Q: What does r²SCAN give for Au3POSe3 (Cm)?
A: The N(E) within ~0.2 eV of EF is 0.079 states/eV per atom.

Q: What does HSE06 give for the Pd-In compound Pd5In (#65)?
A: The calculated band gap is 0.0 eV.

Q: What does SCAN give for CoAl2Si2 (C2/m) (remark: doubtful: it includes the strain energy of another functional's geometry)?
A: The formation energy is -0.3 eV per atom.

Q: What does rev-vdW-DF2 give for the hafnium tungsten oxide HfW2O8 (#164) (+1% biaxial strain parallel to (0001))?
A: The a is 5.968 Å, the length of lattice vector c is 5.688 Å, the density is 6.380 g/cm³, the average nearest-neighbor distance is 1.812 Å, the shortest bond length from O to its first coordination sphere is 1.743 Å and the longest O–neighbour distance in the first coordination sphere is 1.815 Å.

Q: What does LDA give for the Ti-Rh-Ag-Al compound TiRhAgAl (#119)?
A: The formation energy is -0.4 eV per atom.

Task: estimate the MACE-MPA-0 (machine-learned potential) result for As2 Bi1 In4 Sb1 (#5).
Answer: V/N 34 A^3/atom

Q: What does r²SCAN give for Br2 Fe1 I2 Li1 (#5) (+0.75% biaxial strain parallel to (001))?
A: The calculated band gap is 1.5 eV.

Task: estimate the HSE06+BSE result for I3 O1 P1 (#31) (+1.5% uniaxial deformation along [001]).
Answer: binding energy of the first direct exciton 1.686 eV and lowest bright exciton energy 2.356 eV